Computed values

Compound; Symmetry; System; Theory; Conduction-band effective mass [mₑ]
orthorhombic Ba₂LaNbO₆; Pmm2; -; r²SCAN; 1.50
rhombohedral MgZnHf₂O₆; R3; under biaxial strain of -2.4% in the (0001) plane, other dimensions fixed; GLLB-SC; 0.48